Calculated properties

formula, symmetry, case, functional, remark, result, experiment
ordered Ge0.2Si0.8C, "I-4, tetragonal", -, GGA-PBEsol, -, low-frequency dielectric constant 10.6, -
MgGeO2I2, "Pmm2, orthorhombic", -, DFT-LDA, doubtful: it includes the strain energy of another functional's geometry, heat of formation -1.57 eV per atom, -
B2 CsCl, -, -, GW (G0W0@PBE), -, calculated band gap 7.88 eV, "band gap = 8.3 eV (CsCl type, mostly low-temperature values)"
hexagonal close-packed Ti, -, -, GGA-PBE, -, bulk modulus K 112 GPa, bulk modulus = 110 GPa (hcp)
ScAlN2, R-3m, -, r²SCAN, without LO-TO splitting, highest optical phonon frequency at Γ 762 cm^-1, -
CrAgS2, "R-3m, rhombohedral", cell parameters taken from AuCrS2, GGA-PBEsol, -, calculated band gap 0.66 eV, -
MoRe2O9, "P4/mmm, tetragonal", -, DFT-LDA, -, V/N 13.1 Å^3/atom, -
ordered Zr0.25Ti0.75O2, "C222, orthorhombic", shear strain of +2.4% between the [100] and [010] directions, GGA-PBE, "doubtful: the cells may differ in a second way, such as a distortion that only some of them made, so their differences needn't come from the stated change", orientationally averaged effective hole mass (harmonic average) 2.590 m_0; E_strain 0.724 meV/atom; shear stress τ 0.887 GPa, -
Ru2SrBaO6, "Imm2, orthorhombic", uniaxial [010] strain of -1.5%, GGA-PBEsol, -, density of states within about 0.2 eV of the Fermi energy 0.529 states/eV per atom; spin polarisation near the Fermi level -7.61 %; largest local magnetic moment (spin contribution) 1.127 μB; E_strain 2.587 meV/atom; σ_uniaxial (tensile > 0) -4.005 GPa, -
MoSi3C4, P3m1, -, optB88-vdW, -, V/N 11.1 Å^3/atom, -
NiAs-type RhTe, -, cell parameters taken from RhBi, GGA-PBEsol, -, basal-plane resistivity scaling figure of merit (ρ0λ) 10.72 10⁻¹⁶ Ω m²; ρλ product along [001] 7.785 10⁻¹⁶ Ω m², -
BiScAl2O6, R3, on the lattice of BiFeAl2O6, HSE, -, calculated band gap 4.18 eV, -